Simulation summary

Compound  Case  Method  Remark  ⁶⁷Zn quadrupolar coupling constant C_Q [MHz]  EFG asymmetry parameter η
melt-quenched amorphous InGaZnO4 (quench rate 270 K/ps)  Zn atom (bonded to 4 O; 2.48 Å from the defect) at interstitial H (charge +1; as a hydroxyl; nearest metals Zn at 2.4 Å, Zn at 2.5 Å, Ga at 2.6 Å, In at 2.8 Å and Zn at 2.8 Å)  r2SCAN  such values missed their lab check; a learned potential made the glass; includes a lasting rearrangement of the glass; the sign means little, as η is near 1  -14.7  0.98